## NH3* dissociation to NH2* + H* at the (111) surface of platinum
optB88-vdW//rev-vdW-DF2 results
remark: the same calculation in rev-vdW-DF2 missed its lab check
activation barrier from the adsorbed reactant: 1.38 eV
energy of the transition state relative to the gas-phase reactant: 0.21 eV

## gas-phase dissociative electron attachment e⁻ + Zr(CH2tBu)Cl3 → Zr(CH2tBu)Cl2⁻ + Cl
B2GP-PLYP-D3(BJ)//ωB97X-D3(BJ) results
remark: not checked against measurements; a ground state's spin is unsure
thermochemical threshold energy at 0 K: 4.10 eV

## the reaction CHCHCHCHC* → CCHCHCHC* + H* on Ir(211)
harmonic transition-state theory on rev-vdW-DF2 results
remark: this method missed its lab check on barriers
log10 of the forward rate constant in s⁻¹ (200 °C): 10.7
log10 of the forward rate constant in s⁻¹ (300 °C): 11.3
log10 of the forward rate constant in s⁻¹ (400 °C): 11.7
log10 of the backward rate constant in s⁻¹ (300 °C, per site at unit coverages): 7.6

## Mo5 cluster on Rh(111), lowest in energy among the flat-lying isomers
DFT-PBEsol results
shortest Mo-Mo distance within the cluster: 2.31 Å
shortest distance to a surface Rh atom: 2.46 Å
net Bader charge on the cluster: 1.87 e
net Hirshfeld spin moment on the cluster: 0.0 μB
adhesion energy against the free cluster frozen in this shape (positive if bound): 17.78 eV

## O/TiN(111) (1 ML in bulk-continuation N sites, 1/3 of the O present as OH), O atom (bonded to C, and to Ti of the surface) of intact adsorbed benzaldehyde, adsorbed at an areal density of 1.08/nm²
r²SCAN on r²SCAN+rVV10 geometries results
remark: an idealized termination; a bond of the surface opens
Bader charge of O (ground state): -1.10 e
Bader charge of O (with the core hole, counting its charge): -0.69 e
adsorbate's gain of Bader electrons with the core hole (which overstates the charge transfer): 0.56

## cubic Y2O3 (Ia-3), Si migration by the vacancy mechanism, path: the lowest for long-range travel, on Y's site, paired with a vacancy of Y, charge -2
DFT-HSE06 results
remark: not checked against measurements
migration barrier: 2.84 eV

## Nb2N (P-31m), Si on N's site, the lowest of the inequivalent sites
DFT-r2SCAN results
Bader charge of Si: -1.19 e
magnetic moment of Si: 0.0 μB
relaxation volume: 14.0 Å³
shortest Si-Nb distance: 2.37 Å

## [TeOF4(OH)]− in water, singlet octahedral complex
B3LYP-D4/C-PCM with no outer waters results
shortest bond length from Te to F: 1.943 Å
longest bond length from Te to F: 1.953 Å
bond length from Te to oxo: 1.828 Å
bond length from Te to hydroxide: 1.952 Å

## transition state for diffusion of O into the Si-terminated MnP-type RhSi(011) surface, axes b < a < c, 1.3 O atoms/nm², between its most stable site up to 2.15 Å deep and that 2.15 to 4.3 Å deep
rev-vdW-DF2 results
largest displacement of a host atom: 0.64 Å
strain energy of the host lattice: 1.19 eV

## HfNiGe (Pnma), r2SCAN-relaxed structure, b < a < c
r²SCAN + spin-orbit coupling results
product ρλ of resistivity and mean free path (constant mean free path, along a): 179 ×10⁻¹⁶ Ω m²
product ρλ of resistivity and mean free path (constant mean free path, along b): 86.3 ×10⁻¹⁶ Ω m²
product ρλ of resistivity and mean free path (constant mean free path, along c): 126 ×10⁻¹⁶ Ω m²
product ρλ of resistivity and mean free path (constant mean free path, from the conductivity's mean over directions): 119 ×10⁻¹⁶ Ω m²

## Ag (Fm-3m), freestanding (110) thin film (t = 3.05 nm), 21 ML, T = 300 K, I ∥ [1-10]
PBEsol + non-self-consistent spin-orbit coupling on rescaled r²SCAN geometries results
remark: not checked against measurements
ballistic conductance per width (Fermi level shifted by -0.2 eV): 35.0 G₀/nm
ballistic conductance per width (Fermi level shifted by -0.1 eV): 35.5 G₀/nm
ballistic conductance per width (Fermi level shifted by +0.1 eV): 36.7 G₀/nm
ballistic conductance per width (Fermi level shifted by +0.2 eV): 37.3 G₀/nm

## As_Sn in free-standing monolayer 1T-SnS2
rev-vdW-DF2 results
remark: such values missed their lab check
transition level above valence band (0/-1): 0.96 eV
transition level below conduction band (0/-1): 0.53 eV
transition level relative to the vacuum level (0/-1): -5.99 eV